Formula & Case & Theory & Remark & Result \\
\hline
a-SiO$_{2}$ (4.1 OH/nm²) & etch step (*O)Si(OH)3 + H2O(g) + NH3(g) → *OH + NH3(g) + Si(OH)4(g) (H2O breaking the last Si-O back bond, with NH3 as the proton's relay; once the site has reacted with 2 H2O), at the Si that starts bonded to O at 1.60, O at 1.61, O at 1.63 and O at 1.64 Å, whose 1.63 Å bond breaks, 1.45 nm² cell & r²SCAN+rVV10 & one patch of a glass that a learned potential made; one site of one small amorphous model; the reference surface relaxed to a lower form; the surface is metastable, as it has a lower form & change in perpendicular dipole moment per cell from the starting surface to the end of the step (positive towards the vacuum, any evolved gas removed) -0.16 e Å \\
As-vacancy defect close to the Al$_{2}$O$_{3}$-on-InAs(001) interface (InAs termination: In) & 2.0 Å into the InAs from interface 1, the upper cation-terminated (001) face of InAs against Al2O3, at a site bonded to 4 In & hybrid DFT (HSE06) & one site in one model; a metastable level; a nearby site is lower; a lower state of another sort isn't counted; includes a wider rearrangement of the stack; the defect moves or rebonds away from this site; not converged with the cell's size; this method missed its lab check; includes rebonding & E$_{T}$,vert(+1→+2) − E$_{V}$(InAs) -0.27 eV; E$_{rel}$ (q: +1 → +2, after the vertical transition) 0.30 eV; offset ΔQ of the potential energy minima in the configuration coordinate diagram, +2/+1 5.8 amu^½ Å \\